Calculated properties

| Crystal | Symmetry | System | Functional | Result |
|---|---|---|---|---|
| orthorhombic Lu<sub>3</sub>CP | Cmcm | - | DFT (PBEsol) | density of states within about 0.2 eV of the Fermi level 0.743 states/eV per atom; shear modulus (Hill average) 64.43 GPa; Young's modulus (Hill average) 159.8 GPa; Poisson's ratio (Hill average) 0.240; longitudinal speed of sound in a polycrystal 4.288 km/s; transverse speed of sound in a polycrystal 2.507 km/s |
| monoclinic Pt<sub>3</sub>SSe<sub>3</sub>Te<sub>2</sub> | Cm | +2% biaxial (001) strain at constant perpendicular cell length | hybrid DFT (HSE06) | density of states within about 0.2 eV of the Fermi level 0.219 states/eV per atom |
| tetragonal CdTi<sub>2</sub>Mo | P4/mmm | - | DFT (r2SCAN) | density of states within about 0.2 eV of the Fermi level 0.864 states/eV per atom; mean Fermi velocity 3.061 10⁵ m/s |
| RhCu4Ag4 | I4/mmm | - | DFT (PBEsol) | density of states within about 0.2 eV of the Fermi level 0.391 states/eV per atom |
| rhombohedral Pt<sub>6</sub>In | R-3 | - | TASK | density of states within about 0.2 eV of the Fermi level 0.727 states/eV per atom |
| orthorhombic MgAuSn<sub>2</sub> | Cmcm | - | DFT (PBEsol) | density of states within about 0.2 eV of the Fermi level 0.413 states/eV per atom |
| tetragonal La<sub>2</sub>Ni<sub>4</sub>InSi<sub>3</sub> | P-4m2 | under uniaxial strain of -3% in the [100] direction | BEEF-vdW | density of states within about 0.2 eV of the Fermi level 0.715 states/eV per atom; energy relative to the unstrained cell 5.475 meV/atom; uniaxial stress, positive in tension -3.135 GPa |
| cubic NbFe<sub>2</sub>Si | Fm-3m | - | DFT (r2SCAN) | density of states within about 0.2 eV of the Fermi level 0.625 states/eV per atom; mean Fermi velocity 1.793 10⁵ m/s; spin polarisation near the Fermi level 97.06 %; largest spin moment on one atom 0.702 μB |